First-principles data

Within DFT (r2SCAN), intermetallic WRh3 (space group P63/mmc, hexagonal) is found to have an average Bader volume of W of 13.1 Å³ and an average Bader volume of Rh of 14.4 Å³. Within r²SCAN+rVV10, Rb3CaMg2Br9 (rubidium calcium magnesium bromide) (space group P-3m1, trigonal) is found to have an electron effective mass of 0.34 m_e.